Simulation summary

CCSD(T) embedded in RPA+ run on BN, migration of the sodium interstitial, hexagonal, 1+ charge state (remark: this method missed its lab check) finished: barrier height for (0 0 1) in-plane migration = 0.33 eV